Calculated properties

Compound, Symmetry, Case, Theory, Remark, Result
Cl on O's site in amorphous Ga-Zn oxide (Ga:Zn = 1:1), -, "at an O site originally bonded to Ga at 1.85 Å, Ga at 1.89 Å, Zn at 1.97 Å", DD-PBE0, a learned potential made the glass; not checked against measurements; one site in one model, "reaction energy of filling the O vacancy (negative if favourable) (from ½Cl2, charge 0 when empty and +1 when filled, Fermi level at the conduction band minimum) -1.11 eV; reaction energy of filling the O vacancy (negative if favourable) (from ½Cl2, charge +2 when empty and +1 when filled, Fermi level at the conduction band minimum) -2.45 eV"
Ge on Ga's site with added H near the interface of Al2O3 on GaN(0001), -, "at a depth of 3.5 Å in GaN, measured from interface 1 between its Ga face (0001) and Al2O3", HSE06, one site in one model; this method missed its lab check, isotropic Ge-73 hyperfine coupling of the atom with the most spin (charge state +1) -329.9 MHz
"initially bare diamond(100), with symmetric dimers (2×1), after adsorbing 4.0 HF per nm²", -, "reaction HF(g) → HF(surface, split or whole), 1.01 nm² cell", r2SCAN+rVV10, this method missed its lab check on metals; r2SCAN+rVV10's magnetism here may be an artefact, mean reaction energy (from zero up to this coverage) -3.30 eV; mean reaction energy (from 1.0 per nm² up to this coverage) -3.31 eV
wurtzite ZnO, "P63mc, no. 186", "vacant Zn site neighboring a N-on-O substitution, charge -2, Cs symmetry, local vibrational mode: the highest of 3", RPBE at r2SCAN's lattice, "its lab check passed, but had no case like this", harmonic wavenumber 655 cm-1
gaseous Ru(CO)(tBu-dad), -, "name: carbonyl(1,4-di-tert-butyl-1,4-diazabutadiene)ruthenium", ωB97X-D3(BJ), a ground state's spin is unsure, Ru-C distance (center to ligand) 1.828 Å; Ru-N distance (center to ligand) 1.913 Å; C-Ru-N angle 105 degrees; N-Ru-N angle 81 degrees
amorphous Al2O3 on amorphous In3GaZn2O8, -, Zn atom (bonded to 4 O at 1.95 to 2.07 Å; 1.3 Å from the defect's centre; 0.7 Å into the amorphous In3GaZn2O8 from the interface) at an In vacancy with added 2 H (charge +1; 1.5 Å into the amorphous In3GaZn2O8 from the interface) in a stack, r2SCAN ΔSCF on HSE06 geometries, atoms' shifts narrowly missed their lab check; one small model of the interface; includes a wider rearrangement of the stack, core-level Zn 2p binding-energy shift (relative to the same atom without the defect) 0.65 eV
decomposition of surface-bound HCOOH to surface-bound CHOH and O on Mo(110) with 1.7 coadsorbed C6H6 per nm², -, slab area 1.75 × 10⁻¹⁴ cm² per cell, rev-vdW-DF2, "this method missed its lab check on clean surfaces' barriers; the barrier may be too high, as the path starts above the reactants' lowest state; the clean surface's cell may differ in width", "energy of the transition state less that on the clean surface, both relative to the gas 0.09 eV"
reaction Ir(EtCp)(cod)* → Ir(cyclo[CCH2CH2CHCHCH2CH2CH])(EtCp)* + H* on Ir(211) precovered with 7.7 NH per nm², -, "1.82 nm² cell, cod: 1,5-cyclooctadiene", r2SCAN+rVV10//rev-vdW-DF2, the same calculation in rev-vdW-DF2 missed its lab check on clean surfaces' barriers; any barrier to entering the layer is left out, energy of the transition state relative to the gas-phase reactant -0.48 eV
N on O's site with added H near the interface of amorphous Al2O3 on amorphous InGaZn4O7, -, 0.3 Å into the amorphous Al2O3 from interface 1, r2SCAN, one site in one model; not checked against measurements, binding energy (positive if bound) relative to a free H atom (charge +1 before and after) 4.42 eV; binding energy (positive if bound) relative to a free H atom (charge -1 before and after) 0.17 eV; binding energy (positive if bound) relative to a free H atom (Fermi level at the VBM of amorphous InGaZn4O7) 4.42 eV; binding energy (positive if bound) relative to a free H atom (Fermi level at mid-gap of amorphous InGaZn4O7) 4.23 eV; binding energy (positive if bound) relative to a free H atom (Fermi level at the CBM of amorphous InGaZn4O7) 3.57 eV
wurtzite AlN with Sr on 4.17% of the cation sites and Ti on 4.17% of the cation sites, -, "stress-free, one quasi-random Al44Sr2Ti2N48 cell", HSE06 on r2SCAN+rVV10 geometries, this method missed its lab check, theoretical band gap (counting any defect levels) 3.90 eV
non-crystalline In-Ga oxide of metal composition In:Ga = 2:1, -, "O atom (bonded to 3 In; 3.55 Å from the defect) at an O vacancy (charge +2; the missing O was bonded to 3 In and 1 Ga; nearest metals In at 2.3 Å, Ga at 2.4 Å, In at 2.5 Å, In at 3.2 Å and Ga at 3.5 Å)", HSE06 on r2SCAN geometries, such values missed their lab check; a learned potential made the glass, quadrupole coupling C_Q of ¹⁷O 5.81 MHz
beta-Ga2O3, -, "N-on-O substitution neighboring a Li-on-Ga substitution, charge +1, spin 1, on the Ga site with 4 O at a mean 1.84 Å and the O site with 3 Ga at a mean 1.91 Å, about C1 symmetry, nucleus: O with 3 Ga at 1.80 to 1.95 Å, 2.67 Å from the atom with the most spin", HSE06, -, principal ¹⁷O hyperfine value (smallest in size) 1.24 MHz; principal ¹⁷O hyperfine value (middle in size) 1.64 MHz; principal ¹⁷O hyperfine value (largest in size) -6.23 MHz; core-polarization part of the isotropic ¹⁷O hyperfine coupling 1.81 MHz
wurtzite BeO, -, "vacant O site neighboring a F-on-O substitution, lowest-energy configuration for each charge state", r2SCAN, not checked against measurements, "relaxation volume (charge 0) 1.7 Å³; slope of the formation energy with tensile biaxial strain in the (001) plane (charge 0) -66 meV/%; slope of the formation energy with tensile strain under uniaxial stress along [100] (charge 0, minimum over orientations) -69 meV/%; slope of the formation energy with tensile strain under uniaxial stress along [100] (charge 0, maximum over orientations) 39 meV/%"
pristine m-HfO2(-111) surface, -, "band of the symmetric C-H stretch of CH3 bonded to Si (the higher in wavenumber of 2 such; one mode per cell) at the reacting site after the step SiMe2(NMe2)2 → SiMe2(NMe2)* + NMe2*, computational cell 1.3 nm² in area", rev-vdW-DF2, the product may have lower forms, mean length of the stretching bonds 1.103 Å
IrSi, Pnma, "MnP-type structure, axes b < a < c, in tension along [010], other stresses relaxed", PBEsol, -, true tensile stress (at 15% tensile strain) 9.58 GPa
clean Ru(0001), -, "C atom (bonded to O and 3 C; one of 4 alike) of intact adsorbed Hf(OtBu)4, θ = 0.63 nm⁻²", r2SCAN on r2SCAN+rVV10 geometries, -, "Bader charge of C (ground state) 0.57 e; Bader charge of C (with the core hole, counting its charge) -0.53 e; adsorbate's gain of Bader electrons with the core hole (which overstates the charge transfer) 0.53; range of the initial-state C 1s shifts over the like atoms (highest less lowest) 0.48 eV"
bare Au(111), -, "surface Au atom (bonded to H and 9 Au; 0.1 Å above the adsorbate-free surface's top heavy atom; one of 4 alike) beside the adsorbed product of the step H2 → H* + H* (H2 dissociates at a bond to H), coverage 0.86 per nm²", r2SCAN on r2SCAN+rVV10 geometries, the real surface's full reconstruction is left out; the product may have lower forms, "Bader charge of Au (ground state) 0.00 e; Bader charge of Au (with the core hole, counting its charge) 0.32 e; range of the initial-state Au 4f7/2 shifts over the like atoms (highest less lowest) 0.09 eV"
Si substituting for C close to the interface between SiO2 and 4H-SiC(11-20), -, "site coordinated to 4 Si in the 4H-SiC layer, at a distance of 6.8 Å from interface 1", HISS, one site in one model; the same calculation in HSE06 missed its lab check, transition level above valence band of 4H-SiC (+1/0) 0.42 eV
fluorinated TiO2(101) (anatase) bearing 5.2 terminal F/nm² and 5.2 bridging F/nm², -, "etch step *TiF2 + HF(g) → *TiF2-F + H (on 1 O) (HF splitting its H-F bond), simulation box with 1.16 nm² in-plane area", HSE06-D3(BJ)//r2SCAN+rVV10, not checked against measurements, activation barrier (from the adsorbed state) 1.34 eV; transition-state energy (relative to the separated reactants) 1.13 eV; reverse barrier 0.43 eV
gaseous CoCp(CO)(NCMe), -, name: (acetonitrile)(carbonyl)(cyclopentadienyl)cobalt, G0W0@ωB97X-D3(BJ)//ωB97X-D3(BJ), not checked against measurements; a ground state's spin is unsure, "binding energy of occupied level 19 (counted from the highest, with levels of like energy grouped) 22.0 eV; binding energy of occupied level 20 (counted from the highest, with levels of like energy grouped) 25.4 eV; binding energy of occupied level 21 (counted from the highest, with levels of like energy grouped) 26.5 eV; binding energy of occupied level 22 (counted from the highest, with levels of like energy grouped) 29.4 eV; binding energy of occupied level 23 (counted from the highest, with levels of like energy grouped) 33.3 eV"
electron-impact cracking of SnF4(C2H4) gas to SnF3(C2H4)⁺ + F + 2e⁻, -, -, CCSD(T)//ωB97X-D3(BJ), not checked against measurements, thermochemical threshold energy at 0 K 12.75 eV
"the aqueous cleavage of the Ga-O bond of Ga(OH)2(H2O)-OZn(OH)(H2O)2 (a cluster model of an oxide of In, Ga, Zn or Sn, such as IGZO or ITO) by water", -, "3 further explicit waters, in pure water, hydrolysis", ωB97M-V/SMD//B3LYP-D4, "this method missed its lab check; the change with temperature is unreliable; the metal has fewer neighbors than in many solids, so may react far more easily than its film; the metal may hold too few waters; ωB97M-V's barriers on metals are below measured ones; forms with a further bridge, which can be much lower, were left out", "Gibbs energy barrier at 80 °C (largest rise from the reactants or any minimum reached first) 34.0 kJ/mol; log10 of the Eyring rate per bond in s⁻¹ (80 °C, in pure water) 7.8; Gibbs energy barrier at 160 °C (largest rise from the reactants or any minimum reached first) 45.7 kJ/mol; log10 of the Eyring rate per bond in s⁻¹ (160 °C, in pure water) 7.4"
"Ni(CH2CHCH2)2(ads) → Ni(CH2CHCH2)(CH2CHCH)(ads) + H(ads) on NiSi(010) (Ni/Si termination, b < a < c)", -, -, optB88-vdW//rev-vdW-DF2, the same calculation in rev-vdW-DF2 missed its lab check, activation barrier from the adsorbed reactant 1.06 eV; energy of the transition state relative to the gas-phase reactant -2.30 eV
clean (10-10)-oriented AlN surface, -, "C atom (bonded to 3 C) of adsorbed Pt(MeCp)Me3 (with a ligand detached from its metal), θ = 1.08 nm⁻²", r2SCAN ΔSCF on r2SCAN+rVV10 geometries, "not checked against measurements; partly dissociated, with a bond stretched by over 18%", core-level C 1s binding-energy shift (relative to C bonded to 3 C and Pt in gaseous Pt(MeCp)Me3) -1.01 eV; initial-state part of the C 1s shift (relative to C bonded to 3 C and Pt in gaseous Pt(MeCp)Me3) 0.22 eV; final-state (screening) part of the C 1s shift (relative to C bonded to 3 C and Pt in gaseous Pt(MeCp)Me3) -1.23 eV
ZnF2(110) with one added ZnF2 unit, -, "reaction ZnBr* + F* + HBr(g) → ZnBr2* + HF(g) at the added Zn atom (originally bonded to 5 F), 1.65 nm² cell", RPBE//r2SCAN+rVV10, not checked against measurements, reaction energy of the ligand's uptake -0.30 eV
ZB InP, -, "Nb-on-In substitution, total magnetic moment 0 μB for q = +2 and 1 μB for q = +1", r2SCAN, -, mass-weighted displacement ΔQ between the charge states (+2/+1) 1.37 amu^½ Å; largest displacement of an atom between the charge states (+2/+1) 0.05 Å
zinc-blende BP, F-43m, "Na on B's site, charge +1, 1 unpaired electron, Na relaxed off the site, no free-carrier scattering, 1e20 defects/cm³, 300 K, relaxation-time approximation", r2SCAN + T-matrix and Boltzmann transport, "this method missed its lab check on dopants that give free carriers; leaves out scattering by the defect's spin or reorientation; rough, as its spin state depends on the k-points; rough, as an atom is too loosely held to be harmonic; its structure depends on the supercell's size", phonon frequency (below which 50% of the heat is carried) 5.3 THz; phonon mean free path (below which 50% of the heat is carried) 140 nm
pristine β-Si3N4(0001), -, "reacted trisilylamine (split into H6NSi3 (on N and Si) and 3 × H (on Si)), θ = 0.67 nm⁻²", r2SCAN on r2SCAN+rVV10 geometries, "the surface is metastable, as it has a lower form; other products may be lower", shift of the vacuum level by the adsorbate (relative to the adsorbate-free surface) -0.56 eV
Co, "Fm-3m, no. 225", "interstitial-interstitial C–H complex, 108-site supercell, pair separation 3.56 Å, 1 common host neighbor, C coordinated by 6 Co and H by 6 Co", r2SCAN, -, magnetic moment of C 0.14 μB; magnetic moment of H 0.01 μB
In adatom on freestanding monolayer 1T-ZrS2, -, -, HSE06, depends on the cell's size; such values missed their lab check, transition level above valence band (0/-1) 2.15 eV; transition level below conduction band (0/-1) -0.10 eV; transition level relative to the vacuum level (0/-1) -4.96 eV
Al3Sc, "Pm-3m, no. 221", "In randomly substituted for Al, concentration 33% on the aluminum sublattice, 25.0 per 100 sites overall", PBEsol, -, typical distance from In to the nearest In 3.02 Å; typical distance from In to the nearest Sc 2.97 Å; typical distance from In to the nearest Al 2.95 Å; typical distance from Sc to the nearest Sc 4.12 Å; typical distance from Sc to the nearest Al 2.90 Å; typical distance from Al to the nearest Al 2.86 Å
VN, "P-6m2, no. 187", Bi-on-vanadium substitution, r2SCAN, not checked against measurements, solution energy (against bulk Bi and bulk V) 9.87 eV